Compound & System & Functional & Remark & Result \\
\hline
a-HfO$_{2}$ (6.7 F/nm²) & N atom (bonded to 2 H and C, and to Hf of the surface) of intact adsorbed aniline, adsorption density 0.84 nm⁻² & r2SCAN ΔSCF on r2SCAN+rVV10 geometries & its lab check passed, but had no case like this; one small patch, and a learned potential made the glass; the surface is metastable, as it has a lower form & N 1s core-electron binding energy (CEBE) from the adsorbate-free substrate's vacuum level on a scale anchored to one measured line 406.58 eV \\
bare TiN(100) & surface N atom (bonded to 5 Ti, and to Si of the adsorbate; 0.1 Å above the adsorbate-free surface's top heavy atom) beside intact adsorbed SiH2Cl2, coverage 0.86 per nm² & RPBE ΔSCF on r2SCAN+rVV10 geometries & its lab check passed, but had no case like this; at best metastable, as a reacted form is lower & N 1s BE (vs. E$_{F}$, one-point calibration to experiment) 397.54 eV; XPS chemical shift of N 1s from the substrate component 0.32 eV \\
β-Si$_{3}$N$_{4}$(0001) surface with 6.0 NH$_{2}$ and 6.0 NH groups per nm² & surface N atom (bonded to 3 H and Si; donating an H bond to N, donating an H bond to O; level with the adsorbate-free surface's top heavy atom) beside reacted CF3COOH (split into C2F3O2 (with no bond to the surface) and H (on N)), adsorption density 0.67 nm⁻² & HSE06 ΔSCF on r2SCAN+rVV10 geometries & its lab check passed, but had no case like this; other products may be lower & N 1s core-electron binding energy (CEBE) from the adsorbate-free substrate's vacuum level on a scale anchored to one measured line 404.33 eV; XPS chemical shift of N 1s from the substrate component 3.89 eV \\
clean amorphous InGaZnO$_{4}$ & N atom (in C10H30N5Ta; bonded to 2 C and Ta, and to Ga of the surface; one of 2 alike) of reacted Ta(NMe2)5 (split into C8H24N4Ta (on Ga and O) and C2H6N (on Ga)), adsorption density 0.86 nm⁻² & PBEsol ΔSCF on r2SCAN+rVV10 geometries & its lab check passed, but had no case like this; one small patch, and a learned potential made the glass; other products may be lower & N 1s core-electron binding energy (CEBE) from the adsorbate-free substrate's vacuum level on a scale anchored to one measured line 404.31 eV \\
(101) surface of α-cristobalite SiO$_{2}$ with a single-silanol density of 4.9 nm⁻² & N atom (in C6H17HfN2O2; bonded to 2 C and Hf; one of 2 alike) of the adsorbed product of the step O-Hf(NEtMe)3* + H2O2 → O-Hf(NEtMe)2(OOH)* + HNEtMe (earlier: Hf(NEtMe)4 binds at O-H and loses NEtMe as HNEtMe), adsorption density 0.61 nm⁻² & r2SCAN ΔSCF on r2SCAN+rVV10 geometries & its lab check passed, but had no case like this; the product may have lower forms & N 1s core-electron binding energy (CEBE) from the adsorbate-free substrate's vacuum level on a scale anchored to one measured line 402.84 eV \\
GaN(1$\bar{1}$00)–Si$_{3}$N$_{4}$ interface structure & mean line of the regular N atoms inside the GaN in a stack & PBEsol ΔSCF on HSE06 geometries & one small model of the interface & N 1s binding energy relative to the GaN VBM, calibrated to one measured peak 396.15 eV \\
SiO$_{2}$/4H-SiC (polar faces) & added N atom (bonded to 3 Si at 1.78 to 1.79 Å; 4.0 Å into the 4H-SiC from the interface at the Si face (0001) of 4H-SiC) at a C vacancy with 3 N in place of 3 Si beside it (charge +3; 3.7 Å into the 4H-SiC from the interface at the Si face (0001) of 4H-SiC) in a stack & PBEsol ΔSCF on HSE06 geometries & atoms' shifts narrowly missed their lab check; one small model of the interface; includes a wider rearrangement of the stack; atoms move off their sites & binding-energy separation between the N 1s core level and the 4H-SiC VBM (calibrated with one measured line) 397.46 eV \\
clean Ru(0001) & N atom (bonded to N and C, and to 2 Ru of the surface) of intact adsorbed benzotriazole, adsorption density 0.99 nm⁻² & PBEsol ΔSCF on r2SCAN+rVV10 geometries & its lab check passed, but had no case like this & N 1s BE (vs. E$_{F}$, one-point calibration to experiment) 399.07 eV \\
bare CoSi$_{2}$(111) slab whose topmost trilayer is Si–Co–Si & N atom (in C4H12NSi; bonded to 2 C and Si, and to Si of the surface) of reacted SiH3(NEt2) (split into C4H12NSi (on Co and Si) and H (on Co and Si)), adsorption density 0.91 nm⁻² & PBEsol ΔSCF on r2SCAN+rVV10 geometries & its lab check passed, but had no case like this; other products may be lower & N 1s BE (vs. E$_{F}$, one-point calibration to experiment) 399.25 eV \\
bare Si(100) slab with p(2×2) dimer buckling & N atom (bonded to 2 H and C, and to Si of the surface) of intact adsorbed aniline, adsorption density 0.85 nm⁻² & HSE06 ΔSCF on r2SCAN+rVV10 geometries & - & N 1s core-electron binding energy (CEBE) from the adsorbate-free substrate's vacuum level on a scale anchored to one measured line 406.59 eV \\
amorphous HfO2 between TiN(001) electrodes with 5.2 more O per nm² & N atom (bonded to 1 Al at 1.86 Å and 3 Ti at 1.97 to 2.03 Å; bonded to the added Al; in the electrode's outer plane) at Al on Ti's site (0.9 Å outside the electrode's outer plane) in a stack & LAK ΔSCF on r2SCAN geometries & atoms' shifts narrowly missed their lab check; one small model of the interface; the stack has a lower, rebuilt form; includes a wider rearrangement of the stack; atoms move off their sites & N 1s BE (vs. E$_{F}$, calibrated to one measured line) 395.76 eV; N 1s XPS chemical shift from the mean line of the electrode interior in the defect-free stack -1.48 eV \\
bare Ir(111) & N atom (in H3N2; bonded to H and N, and to 2 Ir of the surface) of the adsorbed product of the step N2H4 → NHNH2* + H* (N2H4 dissociates at a bond to H), coverage 0.98 per nm² & r2SCAN ΔSCF on r2SCAN+rVV10 geometries & the product may have lower forms & N 1s BE (vs. E$_{F}$, one-point calibration to experiment) 399.65 eV \\
AlN(10$\bar{1}$0) surface with every topmost Al capped by one NH$_{2}$ and every topmost N by one H & surface N atom (bonded to 3 Al, and to Al of the adsorbate; 1.7 Å below the adsorbate-free surface's top heavy atom) beside the adsorbed product of the step N-AlMe(OiPr)* + NH3 → N-Al(NH2)(OiPr)* + CH4 (earlier: AlMe2(OiPr) monomer binds at N-H and loses Me as CH4), adsorption density 1.08 nm⁻² & r2SCAN ΔSCF on r2SCAN+rVV10 geometries & its lab check passed, but had no case like this; the product may have lower forms & N 1s core-electron binding energy (CEBE) from the adsorbate-free substrate's vacuum level on a scale anchored to one measured line 400.99 eV; XPS chemical shift of N 1s from the substrate component 0.12 eV; initial-state component of the N 1s binding energy shift with respect to the substrate line -0.01 eV; final-state component of the N 1s CLS (referenced to the substrate line) 0.13 eV \\
bare RuAl(110) surface & N atom (bonded to 2 C and Hf, and to Ru of the surface; one of 2 alike) of intact adsorbed HfCp(NMe2)3, adsorption density 1.00 nm⁻² & r2SCAN ΔSCF on r2SCAN+rVV10 geometries & its lab check passed, but had no case like this; partly dissociated, with a bond stretched by over 18%; at best metastable, as a reacted form is lower & N 1s BE (vs. E$_{F}$, one-point calibration to experiment) 398.52 eV \\
gaseous N,N'-diisopropyl-N'',N''-dimethylguanidine (Hguan) & N atom (bonded to 3 C), free gas-phase molecule & r2SCAN ΔSCF on r2SCAN+rVV10 geometries & - & N 1s BE (vs. E$_{vac}$, one-point calibration to experiment) 404.71 eV; XPS chemical shift of N 1s vs. N bonded to 3 H in NH$_{3}$(g) -0.81 eV; initial-state N 1s chemical shift referenced to N bonded to 3 H atoms in the free NH$_{3}$ molecule 0.89 eV; final-state term of ΔBE(N 1s) vs. gas-phase NH$_{3}$ (reference N bonded to 3 H) -1.70 eV \\
clean Rh(111) & N atom (in C6H18N3Sn; bonded to 2 C and Sn) of reacted Sn(NMe2)4 (split into C6H18N3Sn (on Rh) and C2H6N (on Rh)), adsorption density 1.01 nm⁻² & r2SCAN ΔSCF on r2SCAN+rVV10 geometries & its lab check passed, but had no case like this; other products may be lower; the hole is probably overscreened in this small cell; a charge-transfer final state, so the main line may lie higher & N 1s BE (vs. E$_{F}$, one-point calibration to experiment) 397.98 eV \\
gaseous (N,N'-diisopropylacetamidinato)copper dimer ([Cu(iPr-amd)]2) & N atom (bonded to 2 C and Cu; one of 4 alike), free gas-phase molecule & HSE06 ΔSCF on r2SCAN+rVV10 geometries & its lab check passed, but lacked some of these elements & N 1s BE (vs. E$_{vac}$, one-point calibration to experiment) 402.96 eV; XPS chemical shift of N 1s vs. N bonded to 3 H in NH$_{3}$(g) -2.56 eV \\
GaN(10$\bar{1}$0) surface with every topmost Ga capped by one NH$_{2}$ and every topmost N by one H & N atom (in C6H6N; bonded to H and C, and to Ga of the surface; accepting an H bond from N, donating an H bond to N) of the adsorbed product of the step NH2* + aniline → NHPh* + NH3, adsorption density 1.01 nm⁻² & PBEsol ΔSCF on r2SCAN+rVV10 geometries & its lab check passed, but had no case like this; the product may have lower forms & N 1s core-electron binding energy (CEBE) from the adsorbate-free substrate's vacuum level on a scale anchored to one measured line 402.05 eV; XPS chemical shift of N 1s from the substrate component 0.81 eV \\
clean C54-TiSi$_{2}$(001) & N atom (in N2; bonded to N) of reacted N2O (split into N2 (on Ti) and O (on Si and Ti)), adsorption density 0.64 nm⁻² & RPBE ΔSCF on r2SCAN+rVV10 geometries & its lab check passed, but had no case like this; the thin slab distorts; the surface is metastable, as it has a lower form; other products may be lower & N 1s BE (vs. E$_{F}$, one-point calibration to experiment) 398.74 eV \\
bare NiAl(110) surface & N atom (bonded to 2 C and Si) of intact adsorbed SiH2(NMe2)2, adsorption density 1.08 nm⁻² & PBEsol ΔSCF on r2SCAN+rVV10 geometries & its lab check passed, but had no case like this; the hole is probably overscreened in this small cell & N 1s BE (vs. E$_{F}$, one-point calibration to experiment) 399.00 eV \\
bare alpha-Al$_{2}$O$_{3}$ (0001) & N atom (in C6H18N3Zr; bonded to 2 C and Zr, and to Al of the surface; one of 2 alike) of reacted ZrCp(NMe2)3 (split into C6H18N3Zr (on Al and O) and C5H5 (on Al)), adsorption density 0.73 nm⁻² & r2SCAN ΔSCF on r2SCAN+rVV10 geometries & its lab check passed, but had no case like this; other products may be lower & N 1s core-electron binding energy (CEBE) from the adsorbate-free substrate's vacuum level on a scale anchored to one measured line 403.73 eV \\
hydrogen-passivated Ge(100)-2×1 surface with a single H on every dimer atom & N atom (in C2H6N; bonded to 2 C, and to Ge of the surface) of the adsorbed product of the step Ge-H* + SiMe3(NMe2) → Ge-NMe2* + SiHMe3, adsorption density 0.78 nm⁻² & r2SCAN ΔSCF on r2SCAN+rVV10 geometries & the product may have lower forms & N 1s core-electron binding energy (CEBE) from the adsorbate-free substrate's vacuum level on a scale anchored to one measured line 402.45 eV \\